Calculated properties

At the PBE level, the VO2 (010) surface in Pnma, No. 62 (7.7 Å thick layer) shows a ⟨dNN⟩ of 1.766 Å, a distance between the top and bottom atomic planes of the slab of 6.020 Å and a shortest interatomic contact of 1.728 Å.

According to PBE0, alpha-WO3 in P4/ncc, No. 130 has a theoretical largest gap near EF of 2.977 eV and a theoretical energy gap between occupied and unoccupied states of 2.977 eV. Experiment gives WO3 (P21/c) a band gap of 2.8 eV (n-type).

According to PBEsol, a neutral Hf vacancy (site 3 of 3) in TiHf3NbC5 in Cm (30-atom cell) has an electronic DOS in a window of about ±0.4 eV centered on the Fermi energy of 0.342 states/eV per atom.

At the HSE06@PBE level, a film, in (010) orientation, of ZrO2 (~10 Å thick, outermost O replaced by Se) shows a theoretical lowest direct bandgap of 3.277 eV.

At the PBEsol level, Ta5NbC6 in Pmmm, No. 47 shows a theoretical band gap Eg of 0.00 eV.

According to r2SCAN+D4, the (11-20) surface of wurtzite MgTe in P63mc (6.9 Å film) has an ionization energy of 6.05 eV.

According to PBE, a film, in (010) orientation, of ordered Zr0.5Ti0.5Si (around 14 Å in thickness, indices relative to the ordered structure's axes, outermost Zr exchanged for Nb) has a WF of 3.39 eV.

According to optB86b-vdW, the neutral point defect V_{Li} (site 1 of 2) in Li2TaNbS6 in R3, No. 146 (30-atom simulation cell, with respect to the elemental phases) (remark: doubtful: it includes the strain energy of another functional's geometry) has a defect formation enthalpy ΔHf of 3.15 eV.